Computed values

| crystal | case | theory | transition-state Bader charge of the reacting W atom [e] | transition-state Bader charge of the reacting Mo atom [e] | transition-state Bader charge of the reacting C atom [e] |
|---|---|---|---|---|---|
| clean tungsten (110) surface | reaction Mo(CO)6 → Mo(CO)5* + CO* at a full inhibitor layer of acetylacetone (enol) (bound by Hacac → C5H7O2* + ½ H2; 2.7 per nm²), less one molecule per cell,, A = 1.48 nm² per cell | r²SCAN+rVV10 | 0.35 | 1.25 | 0.16 |